First-principles data

Crystal & Symmetry & System & Method & Remark & Vacuum work function [eV] \\
\hline
Pd6Ge2Sb (10-10) & P-62m, hexagonal & thickness t = 18.5 Å & HSE03 & - & 4.57 \\
Ni6SiS2 & I4mm & (100) surface, 6.9 Å film & HSE06 & - & 4.88 \\
FeCo3 (100) & I4/mmm, tetragonal & thickness t = 7.0 Å & PBEsol & - & 4.70 \\
CaAu2Al (100) & Pnma, orthorhombic & thickness t = 3.7 Å & LDA & - & 3.71 \\
WCoNi2Si5 (11-20) & P3m1, trigonal & thickness t = 5.6 Å & r2SCAN & - & 4.81 \\
Hf2Mn3Fe (10-10) & P6_3/mmc, hexagonal & thickness t = 4.2 Å & r2SCAN & - & 3.73 \\
Ti4Nb3 (110) & I4/mmm, tetragonal & thickness t = 4.6 Å & HISS & - & 4.43 \\
monoclinic V6C5 (110) & C2/m, monoclinic & thickness t = 12.5 Å & r2SCAN & - & 3.37 \\
BiIn3Te6 & P21/m & sheet, 1 layer & rVV10 & - & 4.57 \\
Hf2RuPdBi2 & I-42d & (010) surface, 9.0 Å film & LDA & - & 4.24 \\
β-RbCO2 (010) & - & thickness t = 11.3 Å & LDA & doubtful & 4.11 \\
W3Al8 (100) & C2/m, monoclinic & thickness t = 13.4 Å & r2SCAN+SOC & - & 4.18 \\